Calculated properties

Sr$_2$CeZrN$_4$ (space group P2/m), superlattice, 1/1 stacking; PET-OMat-S+D3(BJ) (machine-learned potential); K$_0$: 138 GPa
HfTaCr$_4$ (space group F-43m); DFT-PBEsol; K$_0$: 234 GPa
TaNbB$_4$ (space group P6/mmm), superlattice, 2/2 stacking; DFT-PBEsol; K$_0$: 310 GPa
rock-salt indium(III) phosphide (space group Fm-3m); DFT (LDA); K$_0$: 84 GPa [observed: bulk modulus = 130 GPa (6-coordinate, high-pressure phase)]
Sr$_2$Mg$_2$BiSb (space group I4mm), superlattice, 1/1 stacking; PET-OMat-S (machine-learned potential); K$_0$: 35 GPa
HfTiWAl$_2$Ga (space group Cm), superlattice, 1/1 stacking; PET-OMat-S (machine-learned potential); K$_0$: 141 GPa
SrCaGe2O6 (space group P4/mmm), 1 + 1 superlattice; rigid-ion Morse (force field); K$_0$: 207 GPa
MgZrCo2Ni2 (space group Imm2), 1 + 1 superlattice; DFT-PBEsol; K$_0$: 172 GPa